Simulation summary

We ran LAK on r2SCAN geometries on an In atom (bonded to 6 O at 2.09 to 2.63 Å) in amorphous InGaZnO4 generated with a cooling rate of 3 K/ps (sample 8, generated by quenching, no defect introduced) (remark: such values missed their lab check, which had only other elements; a learned potential made the glass) and found that its ¹¹⁵In nuclear quadrupole coupling constant (C_Q) is -240 MHz.